bond-breaking step NH3* → NH2* + hydrogen adatom on ruthenium (0001) with a preadsorbed NH density of 5.9 nm⁻², 1.02 nm² cell
functional: optB88-vdW//rev-vdW-DF2
remark: the same calculation in rev-vdW-DF2 missed its lab check on clean surfaces' barriers; the layer rearranges into a lower form than its reference
reverse activation barrier from the separately adsorbed products: 1.32 eV

Langmuir–Hinshelwood step MoF5* + B* → MoF4* + BF* on the (110) surface of Mo precovered with 23.2 B per nm², 1.12 nm² cell
functional: r2SCAN+rVV10//rev-vdW-DF2
remark: the same calculation in rev-vdW-DF2 missed its lab check on clean surfaces' barriers; an adsorbed state may be short-lived; a ligand has nearly left the adsorbed molecule; the barrier may be too high, as the path starts above the reactants' lowest state; only an estimate, as no saddle converged
reverse activation barrier from the separately adsorbed products: 2.93 eV

reaction Al(acac)(CH3)* → Al(acac)* + CH3* on Al-terminated θ-CuAl2(001) precovered with 10.9 O per nm², 1.46 nm² cell, acac: acetylacetonate
functional: r2SCAN+rVV10//rev-vdW-DF2
remark: the same calculation in rev-vdW-DF2 missed its lab check on clean surfaces' barriers; the surface itself rearranges; the layer rearranges into a lower form than its reference; an adsorbed state may be short-lived; the layer has a lower arrangement that the search missed; the barrier may be too high, as the path starts above the reactants' lowest state; counts from the reactant's rearranged layer; the top may be too high, as its layer is in a higher form than the reactant's; may include a further rebuilding of the surface; the path may rise further; only an estimate, as no saddle converged
reverse activation barrier from the separately adsorbed products: 1.93 eV

elementary step Si2H6_ad → 2 SiH3_ad on Rh(111) with a Cl precoverage of 6.0 × 10¹⁴ atoms/cm², 1.01 nm² cell
functional: r2SCAN+rVV10//rev-vdW-DF2
remark: the same calculation in rev-vdW-DF2 missed its lab check on clean surfaces' barriers; a bond is so stretched that an adsorbate may be little more than its pieces; an adsorbed state may be short-lived; the path may rise further; only an estimate, as no saddle converged; the slab's lower magnetic state isn't used; further bonds break past the saddle
reverse activation barrier from the separately adsorbed products: 3.89 eV

the reaction HN(CH3)2* → N(CH3)2* + H* on Si-terminated tetragonal MoSi2(112) precovered with 14.5 Si per nm², 1.24 nm² cell
functional: r2SCAN+rVV10//rev-vdW-DF2
remark: the same calculation in rev-vdW-DF2 missed its lab check on clean surfaces' barriers; the layer is metastable
reverse activation barrier from the separately adsorbed products: 1.32 eV
energy of the transition state relative to the gas-phase reactant: -0.78 eV
energy of the transition state less that on the clean surface, both relative to the gas: -0.30 eV

bond scission step SiCl2* → SiCl* + Cl* on the Co/Si-terminated (100) facet of CoSi at an initial coverage of 10.2 O* per nm², 1.17 nm² cell
functional: r2SCAN+rVV10//rev-vdW-DF2
remark: the same calculation in rev-vdW-DF2 missed its lab check on clean surfaces' barriers; the surface itself rearranges; the energy of spin polarization is rev-vdW-DF2's; the layer rearranges into a lower form than its reference; an adsorbed state may be short-lived; the layer has a lower arrangement that the search missed; the saddle has no imaginary mode on a rigid slab; may include a further rebuilding of the surface; the slab's lower magnetic state isn't used
reverse activation barrier from the separately adsorbed products: 0.93 eV

reaction Ir(acac)(CO)2* → Ir(CH3C(O)CC(CH3)O)(CO)2* + H* on Ir(111) precovered with 5.6 CO per nm², 1.61 nm² cell, acac: acetylacetonate
functional: RPBE//rev-vdW-DF2
reverse activation barrier from the separately adsorbed products: 1.73 eV
energy of the transition state relative to the gas-phase reactant: 2.55 eV